{"compound": "ScAsS", "space_group": "P4/nmm", "method": "PBEsol", "ρ [g/cm³]": 4.78, "total density of states (TDOS) at EF [per eV per atom]": 0.08}
{"compound": "thorium diselenide (ThSe₂)", "space_group": "P4/n", "method": "rev-vdW-DF2", "ρ [g/cm³]": 8.01, "signed distance to the hull of all other phases (positive above) [meV per atom]": 11, "observed": "ThSe2 (Pnma): density = 8.5 g/cm³"}
{"compound": "rubidium uranium zirconium oxide (Rb₂UZrO₆)", "space_group": "P4/mmm", "method": "r2SCAN", "ρ [g/cm³]": 6.49, "cohesive energy [eV per atom]": 6.01}
{"compound": "potassium tetrafluorobromate (KBrF₄)", "space_group": "I4/mcm", "method": "r2SCAN+rVV10", "ρ [g/cm³]": 3.18, "signed distance to the hull of all other phases (positive above) [meV per atom]": -73, "cohesive energy [eV per atom]": 2.77}
{"compound": "barium indium antimonide (BaIn₂Sb₂)", "space_group": "P6₃/mmc", "method": "r2SCAN+rVV10", "ρ [g/cm³]": 5.74, "signed distance to the hull of all other phases (positive above) [meV per atom]": -19, "cohesive energy [eV per atom]": 3.28, "total density of states (TDOS) at EF [per eV per atom]": 0.00}
{"compound": "Pb₃(CN₂)S₂", "space_group": "C2/m", "method": "r2SCAN+rVV10", "ρ [g/cm³]": 6.80, "cohesive energy [eV per atom]": 4.31}
{"compound": "intermetallic LiPd₂Ga₂", "space_group": "P3̄m1", "method": "PBE", "ρ [g/cm³]": 7.32, "signed distance to the hull of all other phases (positive above) [meV per atom]": 63, "cohesive energy [eV per atom]": 3.41, "total density of states (TDOS) at EF [per eV per atom]": 0.43}
{"compound": "bromine monochloride (BrCl)", "space_group": "Cmcm", "method": "r2SCAN+D4", "ρ [g/cm³]": 3.27, "signed distance to the hull of all other phases (positive above) [meV per atom]": -27}